We ran DFT-HSE06 on MgZnCuInS4 in I-4 (remark: doubtful: it includes the strain energy of another functional's geometry) and found that its mixing energy relative to Mg2CuInS4 and Zn2CuInS4 in the I-42m structure is 0.773 meV per atom.